Simulation summary

HSE06 predicts that Ba2AgZn4Ge3 in P-4m2 has a density of states within about 0.4 eV of the Fermi level of 0.284 states/eV per atom.

HSE06 gives a neutral indium monovacancy (next to 12 Sr) in monoclinic Sr7In3O2 in P2/m, No. 10 (supercell size: 24 atoms) a density of states within about 0.4 eV of the Fermi level of 0.288 states/eV per atom.

HSE06 predicts that a neutral molybdenum monovacancy (site 4 of 5) in monoclinic TaMo7N8 in Cm, No. 8 (supercell size: 32 atoms) has a density of states within about 0.4 eV of the Fermi level of 0.317 states/eV per atom.

rMS-RPBEl predicts that a cadmium dopant on an aluminum site (site 1 of 4) in trigonal Ti5Mo3Al4N4 in P3m1, No. 156 (8.33% Cd substitution) has a density of states within about 0.4 eV of the Fermi level of 0.555 states/eV per atom.

r²SCAN predicts that neutral oxygen at an interstitial site in monoclinic HfTi4MoN6 in C2/m, No. 12 (supercell size: 36 atoms) has a density of states within about 0.4 eV of the Fermi level of 0.356 states/eV per atom.

mBEEF predicts that a neutral molybdenum monovacancy in tetragonal Ta3Mo in P4/nmm, No. 129 (supercell size: 32 atoms) has a density of states within about 0.4 eV of the Fermi level of 1.027 states/eV per atom.

mBEEF predicts that a neutral Sn interstitial in MgYSn2 in I4/mmm (36-atom cell) has a density of states within about 0.4 eV of the Fermi level of 0.451 states/eV per atom.

LDA gives a neutral copper-on-palladium antisite defect (site 2 of 4) in tetragonal Pd9CuIn2 in P4/mmm, No. 123 (supercell size: 24 atoms) a density of states within about 0.4 eV of the Fermi level of 0.804 states/eV per atom.

PBEsol gives an iron dopant on a vanadium site (site 1 of 3) in orthorhombic HfV3O8 in Pmmm, No. 47 (substitution level 1/9) a density of states within about 0.4 eV of the Fermi level of 0.590 states/eV per atom, a spin polarisation near the Fermi level of 55.36 %, a net spin moment of the cell of 10.92 μB and a largest spin moment on one atom of 3.585 μB.

r2SCAN-L predicts that hexagonal Rh2Zn4GeSi in P-6m2, No. 187 (remark: doubtful: the average over energy may be far from the value at the Fermi level itself, and can even change the other way) has a density of states within about 0.4 eV of the Fermi level of 0.202 states/eV per atom.

WC predicts that a neutral aluminum-on-scandium antisite defect in tetragonal ScMn2Al5 in I4/mmm, No. 139 (supercell size: 32 atoms) has a density of states within about 0.4 eV of the Fermi level of 0.549 states/eV per atom, a spin polarisation near the Fermi level of -19.15 %, a net spin moment of the cell of 19.88 μB and a largest spin moment on one atom of 2.523 μB.

OFR2 gives an iridium dopant on a ruthenium site in L12 NbRu3 (substitution level 1/24) a density of states within about 0.4 eV of the Fermi level of 1.082 states/eV per atom.

r²SCAN predicts that a neutral platinum monovacancy (site 4 of 5) in tetragonal NbPt12Al3 in P4/mmm, No. 123 (supercell size: 32 atoms) has a density of states within about 0.4 eV of the Fermi level of 0.431 states/eV per atom.

r²SCAN gives a neutral Hf vacancy in Mg2Sc3Hf in P4/mmm (24-atom cell) a density of states within about 0.4 eV of the Fermi level of 1.003 states/eV per atom.

r²SCAN predicts that monoclinic Pd2PtAu7Ag in Cm, No. 8 has a density of states within about 0.4 eV of the Fermi level of 0.357 states/eV per atom and an energy of mixing from Pd2Au8Ag and Pd2Pt8Ag in the C2/m structure of 9.096 meV/atom.

HSE06 predicts that tetragonal CdSnBi2 in I-42d, No. 122 has a density of states within about 0.4 eV of the Fermi level of 0.089 states/eV per atom.

optB88-vdW predicts that trigonal ZrPtSe2Te2 in P-3m1, No. 164 has a density of states within about 0.4 eV of the Fermi level of 0.343 states/eV per atom.

PBEsol gives cubic HoNi4Au in F-43m, No. 216 a density of states within about 0.4 eV of the Fermi level of 1.798 states/eV per atom, a spin polarisation near the Fermi level of -48.23 % and a largest spin moment on one atom of 3.786 μB.

r²SCAN gives rhombohedral Ru3PtAl4 in R-3m, No. 166 a density of states within about 0.4 eV of the Fermi level of 0.369 states/eV per atom.

LDA gives orthorhombic Ta4ReMo2Ir in Pmmm, No. 47 a density of states within about 0.4 eV of the Fermi level of 0.469 states/eV per atom.

HSE12s predicts that a neutral barium monovacancy in tetragonal Ba2Ag4SbAs3 in P-4m2, No. 115 (supercell size: 30 atoms) (remark: doubtful: the average over energy may be far from the value at the Fermi level itself, and can even change the other way) has a density of states within about 0.4 eV of the Fermi level of 0.347 states/eV per atom.

LDA predicts that monoclinic VMo3B4 in Pm, No. 6 has a density of states within about 0.4 eV of the Fermi level of 0.520 states/eV per atom.

LDA predicts that cubic BaFe4Sb12 in Im-3, No. 204 has a density of states within about 0.4 eV of the Fermi level of 0.807 states/eV per atom, a spin polarisation near the Fermi level of -31.97 % and a largest spin moment on one atom of 0.433 μB.

HISS predicts that a neutral carbon monovacancy (site 1 of 3) in monoclinic ZrTi7C4 in Pm, No. 6 (supercell size: 36 atoms) has a density of states within about 0.4 eV of the Fermi level of 0.494 states/eV per atom.